| compound | space group | system | functional | remark | result |
|---|---|---|---|---|---|
| Sb4Te3 | R-3m, rhombohedral | substitutional tantalum on the antimony site (Ta_Sb) (6-fold site), 1 in 16 | PBEsol | doubtful: the moment doesn't fit the electron count, so bands are partly filled on this k-mesh | net μ_spin per cell 1.562 μB; largest local spin magnetic moment μ_spin 0.833 μB |
| ordered In0.5Ga0.5P | R3m, rhombohedral | neutral phosphorus vacancy (V_P) (site 7 of 8), 48-atom cell | PBEsol | doubtful | net μ_spin per cell 0.375 μB; largest local spin magnetic moment μ_spin 0.030 μB |
| ScAsO3 | R3m, rhombohedral | neutral scandium vacancy (V_Sc), 35-atom cell | PBEsol | doubtful: the moment doesn't fit the electron count, so bands are partly filled on this k-mesh | net μ_spin per cell 0.611 μB; largest local spin magnetic moment μ_spin 0.059 μB |
| BaMg2Sb2 | C2/c | neutral Mg-on-Sb antisite, 40-atom cell | r2SCAN | - | net μ_spin per cell 1 μB; largest local spin magnetic moment μ_spin 0.117 μB |
| In3Ga3Al2As8 | R3m | neutral As vacancy (site 4 of 8), 64-atom cell | LDA | doubtful | net μ_spin per cell 0.000 μB; largest local spin magnetic moment μ_spin 0.000 μB |
| bixbyite La2O3 | - | substitutional strontium on the lanthanum site (Sr_La) (site 1 of 2), 1 in 16 | LDA | doubtful | net μ_spin per cell 0.215 μB; largest local spin magnetic moment μ_spin 0.019 μB |
| YCd2SbO6 | R3, rhombohedral | neutral cadmium vacancy (V_Cd) (site 2 of 2), 40-atom cell | PBEsol | - | net μ_spin per cell 1.983 μB; largest local spin magnetic moment μ_spin 0.153 μB |
| NaHClBr | Cm | S substituting for Br, 1 in 9 | vdW-DF-cx | - | net μ_spin per cell 1 μB; largest local spin magnetic moment μ_spin 0.655 μB |
| spinel GeCu2O4 | I41/amd | Cl substituting for O, 1 in 16 | BEEF-vdW | doubtful: the moment doesn't fit the electron count, so bands are partly filled on this k-mesh | net μ_spin per cell 0.736 μB; largest local spin magnetic moment μ_spin 0.543 μB |
| orthorhombic SiSe2 | Ibam | Cu substituting for Si, 1 in 12 | rVV10 | - | net μ_spin per cell 1 μB; largest local spin magnetic moment μ_spin 0.168 μB |
| H3CuZnO3Cl | P2_1/m, monoclinic | neutral oxygen vacancy (V_O) (site 1 of 2), 36-atom cell | PBEsol+U | - | net μ_spin per cell 2 μB; largest local spin magnetic moment μ_spin 0.677 μB |
| YTiSi2O7 | C2, monoclinic | neutral titanium interstitial (Ti_i), 33-atom cell | r2SCAN | - | net μ_spin per cell 5 μB; largest local spin magnetic moment μ_spin 1.167 μB |
| thortveitite-type Sc2Ge2O7 | C2/m, monoclinic | substitutional niobium on the germanium site (Nb_Ge), 1 in 6 | PBEsol | - | net μ_spin per cell 0.995 μB; largest local spin magnetic moment μ_spin 0.305 μB |
| Al7P3As4 | R3m, rhombohedral | neutral aluminum vacancy (V_Al) (site 1 of 7), 56-atom cell | PBEsol | doubtful: the moment doesn't fit the electron count, so bands are partly filled on this k-mesh | net μ_spin per cell 1.202 μB; largest local spin magnetic moment μ_spin 0.299 μB |
| V2Ti2O7 | C2/m, monoclinic | substitutional niobium on the titanium site (Nb_Ti), 1 in 6 | LDA+U | - | net μ_spin per cell 13 μB; largest local spin magnetic moment μ_spin 2.213 μB |
| Al2WO6 | P4_2/mnm, tetragonal | substitutional vanadium on the tungsten site, 1 in 4 | LAK | doubtful | net μ_spin per cell 0.380 μB; largest local spin magnetic moment μ_spin 0.089 μB |
| InAl5P2As4 | Pm | Cd substituting for In, 1 in 4 | r2SCAN | doubtful: the moment doesn't fit the electron count, so bands are partly filled on this k-mesh | net μ_spin per cell 0.750 μB; largest local spin magnetic moment μ_spin 0.103 μB |
| Hf3ZrMn2 | P4/mmm | neutral Zr vacancy, 24-atom cell | r2SCAN | doubtful | net μ_spin per cell 16.19 μB |
| Ruddlesden-Popper Ba2SnO4 | - | substitutional cadmium on the tin site (Cd_Sn), 1 in 5 | PBEsol+SOC | - | net μ_spin per cell 1.992 μB; largest local spin magnetic moment μ_spin 0.249 μB; maximum absolute m_orb over all atomic sites 0.018 μB |
| SnPt2O6 | - | neutral platinum vacancy (V_Pt) in a sheet, 27-atom cell | GAM | doubtful: the moment doesn't fit the electron count, so bands are partly filled on this k-mesh | net μ_spin per cell 0.674 μB; largest local spin magnetic moment μ_spin 0.121 μB |
| KThCuS3 | Cmcm | neutral Th vacancy, 36-atom cell | r2SCAN | - | net μ_spin per cell 4 μB; largest local spin magnetic moment μ_spin 0.338 μB |
| Li2LaBiSe4 | P2/m | neutral La vacancy, 32-atom cell | PBEsol | - | net μ_spin per cell 1.073 μB; largest local spin magnetic moment μ_spin 0.167 μB |
| Zr2N2Se | P6_3/mmc, hexagonal | substitutional germanium on the nitrogen site (Ge_N), 1 in 16 | r2SCAN | - | net μ_spin per cell 0.993 μB; largest local spin magnetic moment μ_spin 0.190 μB |
| 4H-SiC | - | substitutional lithium on the silicon site (Li_Si) (site 1 of 2), 1 in 16 | PBEsol | doubtful: the moment doesn't fit the electron count, so bands are partly filled on this k-mesh | net μ_spin per cell 1.436 μB; largest local spin magnetic moment μ_spin 0.151 μB |
| CdZnSiO4 | Cm | neutral Cd vacancy (6-fold site), 28-atom cell | BLYP+D3 | doubtful | net μ_spin per cell 1.922 μB |
| VNCl4 | P-1, triclinic | substitutional silicon on the nitrogen site (Si_N), 1 in 6 | r2SCAN+rVV10 | - | net μ_spin per cell 3 μB |
| ordered Ge0.5Si0.5O2 | Pmmm, orthorhombic | neutral silicon vacancy (V_Si) (site 2 of 2), 48-atom cell | LDA | doubtful: the moment doesn't fit the electron count, so bands are partly filled on this k-mesh | net μ_spin per cell 3.318 μB; largest local spin magnetic moment μ_spin 0.348 μB |
| Cd7Se6Te | R3m, rhombohedral | substitutional copper on the cadmium site (Cu_Cd) (site 5 of 7), 1 in 21 | r2SCAN+D3(BJ)-ATM | doubtful | net μ_spin per cell 0.498 μB; largest local spin magnetic moment μ_spin 0.121 μB |
| FeGa3 | P4_2/mnm, tetragonal | substitutional bismuth on the iron site (Bi_Fe), 1 in 8 | r2SCAN+rVV10 | doubtful: the moment doesn't fit the electron count, so bands are partly filled on this k-mesh | net μ_spin per cell 6.556 μB; largest local spin magnetic moment μ_spin 1.517 μB |
| K2CuP | Cmcm | neutral K vacancy, 32-atom cell | r2SCAN+D3(BJ) | - | net μ_spin per cell 1 μB; largest local spin magnetic moment μ_spin 0.057 μB |
| HgZn6S5Se2 | Cm | N substituting for S (site 1 of 5), 1 in 15 | r2SCAN+D4 | doubtful | net μ_spin per cell 0.234 μB; largest local spin magnetic moment μ_spin 0.054 μB |
| ZrSiO4 | I4_1/amd, tetragonal | substitutional tungsten on the zirconium site (W_Zr), 1 in 8 | r2SCAN | - | net μ_spin per cell 2 μB |